Calculated properties

Compound	Case	Method	Remark	Energy relative to the polar form [meV per 4-atom cell]
SnS-type SnSe monolayer	at +2% strain along the zigzag axis with the other axis held, in a form that is relaxed from a start with the two planes slid opposite ways, and the metals close together between the chalcogens, on the polar form's lattice	LDA	not checked against measurements; the polar form is unstable	372.78
SnS-type Janus monolayer PbSnS2 having Sn–S atoms on the top face and Pb–S atoms on the bottom face	undistorted form, lattice and atoms fully relaxed	r2SCAN+rVV10	not checked against measurements	22.70
SnGeSSe in SnS-type monolayer form, Ge and Se up, Sn and S down	with the off-centring along the diagonal, lattice relaxed independently	PBEsol	not checked against measurements	4.30
SnS monolayer (SnS structure type)	at +1% biaxial strain, in a form that is relaxed from a start with the two planes slid opposite ways, and the metals close together between the chalcogens, on the polar form's lattice	LDA	not checked against measurements	453.82
2D Sn2STe (SnS prototype), top Sn+S, bottom Sn+Te	undistorted form, lattice and atoms fully relaxed	r2SCAN+rVV10	not checked against measurements; the gap closes away from the polar form, so it's sensitive to the k-mesh	146.58